First-principles data

| crystal | space group | theory | result |
|---|---|---|---|
| fcc Ag(110) on top of cubic BaZrO3(100), fit 2 | - | r2SCAN+rVV10 | shortest distance across 2.37 Å; interface dipole 1.25 eV |
| Cu(111)/Bi2O3(−101) interface | - | r2SCAN+rVV10 with HSE06 band edges | electron barrier 1.55 eV |
| P63mc InN(10-10) on Pbcn CaNb2O6(100) | - | r2SCAN+rVV10 with HSE06 band edges | valence offset (film less substrate) 1.79 eV; conduction offset (film less substrate) -2.81 eV |
| Pbam Bi2Al4O9(010) on Fd-3m Ge(110), fit 2 | - | r2SCAN+rVV10 with HSE06 band edges | valence offset (film less substrate) -3.13 eV; conduction offset (film less substrate) 0.0572 eV |
| P63mc ZnO(10-10) on Cmcm CaSO4(001) | - | r2SCAN+rVV10 with HSE06 band edges | valence offset (film less substrate) 1.66 eV; conduction offset (film less substrate) -4.04 eV |
| pyrochlore Bi2Ir2O7(110) on top of SiC(110) [F-43m] | - | r2SCAN+rVV10 | shortest distance across 1.48 Å; interface dipole -0.890 eV |
| P-3m1 CaI2(0001) on R-3m RbLaSe2(0001) | - | r2SCAN+rVV10 with HSE06 band edges | valence offset (film less substrate) -3.69 eV; conduction offset (film less substrate) -2.29 eV |
| cubic NiAl(111) on top of trigonal CaZn2P2(0001) | - | r2SCAN+rVV10 | shortest distance across 2.18 Å; interface dipole -0.157 eV |
| ordered CdSe0.2S0.8 | I-4, tetragonal | r2SCAN meta-GGA | energy of formation -0.80 eV/atom |
| cubic CdSe(110) on top of monoclinic SrBi2O4(100) | - | r2SCAN+rVV10 | work of separation 0.388 J/m²; shortest distance across 2.39 Å; interface dipole 1.76 eV |
| perovskite Ti3AlC(100) on top of cubic LaAlO3(110) | - | r2SCAN+rVV10 | shortest distance across 1.88 Å; interface dipole 1.47 eV |
| 2D heterostructure MoSeTe/WTe2 | - | r2SCAN+rVV10 with HSE06 band edges | electron barrier from the lower sheet into the upper 0.167 eV |